Computed values

According to r²SCAN, a (001)-oriented surface of orthorhombic BaSrTa₂O₇ (Immm) (Ba termination above 2 O, from the bulk band edges) has an electron affinity of 1.7 eV.
At the HSE level, a F-on-O substitution in O3-NaRhO₂ (R3̄m) shows a transition level above valence band (+1/0) of 2.03 eV, a transition level below conduction band (+1/0) of 1.18 eV, a transition level above valence band (0/-1) of 2.46 eV and a transition level below conduction band (0/-1) of 0.76 eV.
According to r²SCAN with HSE06 band edges, a C-on-O substitution in monoclinic CaTe₂O₅ (P2₁/c) (Wyck. 4e, frac. coords 0.48 0.61 0.09, defect's lowest-energy growth limit) (remark: further charges may be stable) has a formation energy with Fermi level at valence band top (charge -2) of 11.84 eV.
At the r²SCAN with HSE06 band edges level, a Sr-on-Rb substitution in cubic Rb₂PdF₆ (Fm3̄m) (remark: further charges may be stable; Its formation energy is below zero at every Fermi level, so either the crystal takes up this defect in bulk, or a competing phase that would limit it isn't listed) shows a transition level above valence band (+1/0) of 2.23 eV and a transition level below conduction band (+1/0) of 2.38 eV.